Calculations on YPt2B2C (space group I4/mmm) with PET-OMat-S (machine-learned potential) yield a C44 of 61.38 GPa, a Poisson's ratio (Voigt–Reuss–Hill average) of 0.320, a speed of sound (longitudinal, polycrystalline) of 5.381 km s⁻¹, an aggregate shear-wave velocity V_S of 2.771 km s⁻¹ and a Debye temperature derived from elastic moduli of 393.2 K.